First-principles data

According to CCSD(T)//ωB97X-D3(BJ), SiH₂I₂ + SiCl₂ → SiH₂ISiCl₂I (insertion, gas phase) has an enthalpy of reaction at 298 K of -145.3 kJ mol⁻¹.
According to ωB97M-V//r2SCAN+rVV10, the reaction Hf* + 4 F* + SiBr4(g) → Hf vacancy + HfF3Br(g) + SiFBr3(g) at a top Hf atom (originally bonded to 5 F and 1 O) on amorphous HfO₂ with 6.7×10¹⁴ F atoms/cm² (1.19 nm² cell) (remark: r2SCAN+rVV10 missed its lab check on which materials etch; one patch of a glass that a learned potential made; the surface is metastable, as it has a lower form) has an overall energy of reaction per atom etched of 4.13 eV.
At the r2SCAN+rVV10//rev-vdW-DF2 level, the (010) facet of ZrSi₂ [Cmcm] (outer planes as cut: Si2/Zr/Si/Si at depths of 0.0/2.1/2.9/4.5 Å, axes: 3.7 × 14.8 × 3.7 Å) (remark: not checked against measurements) shows a work function φ of 5.41 eV. Experimentally, ZrSi2 (Cmcm) has a work function of 4.1 eV.
At the r2SCAN + transition-state theory with a kT/h prefactor level, a regular Si-O bond near the interface of amorphous SiO2 on amorphous InGaZnO4 (0.1 Å into the amorphous InGaZnO4 from interface 2, total charge 0, reaction: Si-O + HF → Si-F + H-O) (remark: one path at one site in one model; may include a change elsewhere in the stack; not checked against measurements) shows a log10(k_forward [s⁻¹]), ZPE included, at 125 °C of -5.4, a log10(k_forward [s⁻¹]), ZPE included, at 400 °C of 2.3, a zero-point-corrected log10 of the reverse reaction rate in s⁻¹ at 125 °C of -1.9 and a zero-point-corrected log10 of the reverse reaction rate in s⁻¹ at 400 °C of 4.4.
At the ωB97M-V/SMD//B3LYP-D4 level, the fourth transition state in the aqueous cleavage of the Si-N bond of Si(NH2)3-NHSi(CH3)3 (a cluster model of SiCN) by HF with H3O⁺ (3 further explicit waters, etchant at 1 mol/L, its parts already together, associative path; at this point: H transfer) shows a WBI(Si–N_leaving) of 0.58, an intrinsic atomic orbital (IAO) charge on the Si center of 1.77 e and a partial charge on the leaving nitrogen from intrinsic atomic orbital analysis of -1.01 e.
According to r2SCAN+rVV10, gadolinium and niobium co-doped o-HfO₂ (Pbcn), dopant contents 3.12% Gd and 3.12% Nb of cation sites (stress-free, one quasi-random Hf30GdNbO64 cell) has a cell volume per cation of 36.55 Å^3.
According to RPBE on rescaled PBEsol geometries, the densely packed, square-faceted A step on the (111) facet of Al₃Sc (L12 structure, unreconstructed, one layer high, from the vicinal (112) surface with terraces 6.7 Å wide, lowest-energy edge termination in PBEsol at midway chemical potentials, whose least coordinated atom is Sc with 7 neighbours, with 0.33 more Sc atoms per period than the crystal and its terraces would have) (remark: the same calculation in r2SCAN+rVV10 missed its lab check) has a step formation energy per period at chemical potentials midway between the elemental limits of 433 meV, a step formation energy β per unit length (chemical potentials halfway between the elemental limits) of 74.0 meV/Å, a step energy per repeat unit under Al-rich conditions (Δμ_Al = 0 relative to elemental Al) of 723 meV and a step energy per repeat unit under Sc-rich conditions (Δμ_Sc = 0 relative to elemental Sc) of 144 meV.
According to rev-vdW-DF2, MoCl₄* on Si-terminated Mo₅Si₃(110) (remark: a bond is so stretched that an adsorbate may be little more than its pieces; some starts fell apart, so it may be short-lived) has a nearest surface Si distance from adsorbate Mo of 2.47 angstrom, a nearest-neighbour distance from adsorbate Mo to surface Mo of 3.07 angstrom, a nearest surface Si distance from adsorbate Cl of 2.20 angstrom, a nearest surface Mo distance from adsorbate Cl of 2.43 angstrom and a maximum Mo-Cl bond length within the adsorbate of 2.61 angstrom.
According to scalar-relativistic r2SCAN, the isolated neutral Ir–Au diatomic system (lowest electronic state found, spin-unrestricted) has a number of unpaired electrons (n_α − n_β) at r = 2 Å of 2, a number of unpaired electrons (n_α − n_β) at r = 2.2 Å of 2 and a number of unpaired electrons (n_α − n_β) at r = 2.4 Å of 2.
According to ωB97M-V//ωB97X-D3(BJ), the gas-phase dissociation GaCpMe2⁺ → GaCpMe⁺ + CH3 (remark: not checked against measurements) has a D(0 K) of 0.74 eV.
At the r2SCAN on HSE06 geometries level, the point defect Moᵢ in Si (charge +1, spin 1/2, about C3v symmetry, nucleus: Si with 4 Si at 2.35 to 2.36 Å, 4.5 Å from the atom with the most spin, mean of 6 alike) (remark: sensitive to the k-mesh; the isotropic part lacks core polarization) shows a Si-29 contact hyperfine constant of 3.67 MHz and a ²⁹Si dipolar hyperfine coupling T (A∥ = a_iso + 2T) of 0.39 MHz.
According to r2SCAN ΔSCF, a Si atom (bonded to 2 O at 1.66 to 1.73 Å and 3 Mo at 2.38 to 2.97 Å; 2.0 Å into the amorphous SiO2 from the electrode's outer plane) in a stack of amorphous SiO2 between Mo(110) electrodes with 1.8 more O per nm² (remark: atoms' shifts narrowly missed their lab check; one small model of the interface; the stack has a lower, rebuilt form; the shift's zero is unsure by a few tenths of an eV; the frozen core made Si's shifts 12% too large in test molecules) has a ΔBE(Si 2p) vs. the mean in amorphous SiO₂ at 3–5.5 Å from the metal of -2.83 eV.